Crystal & Space group & System & Theory & Remark & Energy of formation [eV] \\
\hline
Al8Cu2Ni3Rh3 & No. 123 & neutral Ni_Cu, 32-atom cell, from the pure elements & DFT-HSE06 & doubtful: it includes the strain energy of another functional's geometry & -0.96 \\
alamosite (PbSiO3) & - & neutral O_i, 60-atom cell, from the pure elements & DFT-r2SCAN & - & 1.57 \\
Co2PtNi & P4/mmm & neutral Co-on-Ni antisite, 32-atom cell, from the pure elements & DFT-PBEsol & - & 0.07 \\
Sc3Ba4O10 & No. 139 & neutral V_O (site 2 of 4), 34-atom cell, from the pure elements & DFT-PBEsol & - & -0.19 \\
Ga3In4Ba & No. 123 & neutral Ga_In, 32-atom cell, from the pure elements & r2SCAN+D4+SOC & doubtful: it includes the strain energy of another functional's geometry & 0.15 \\
Ag3K3Sb2 & No. 166 & neutral V_Sb, 32-atom cell, from the pure elements & r2SCAN+rVV10 & - & 2.78 \\
InCa4Sb & No. 123 & neutral V_Ca, 24-atom cell, from the pure elements & SevenNet-0 (machine-learned potential) & - & 1.44 \\
AlInPSb & No. 26 & neutral Sb_In, 32-atom cell, from the pure elements & LAK & doubtful: it includes the strain energy of another functional's geometry & 2.02 \\
AgPd2Sr5 & No. 69 & neutral Sr_i, 32-atom cell, from the pure elements & optB88-vdW & doubtful: it includes the strain energy of another functional's geometry & 2.45 \\
TaNi14Ga & P4/mmm & neutral Ni vacancy (site 1 of 5), 32-atom cell, from the pure elements & r2SCAN+rVV10 & - & 1.56 \\
AlGaIn2N4 & No. 38 & neutral V_N (next to 2 Ga and 2 In), 32-atom cell, from the pure elements & DFT-PBEsol & - & 2.14 \\
MoNbS2Se2 & No. 187 & neutral Se_Mo, 24-atom cell, from the pure elements & vdW-DF-C09 & doubtful: it includes the strain energy of another functional's geometry & 4.84 \\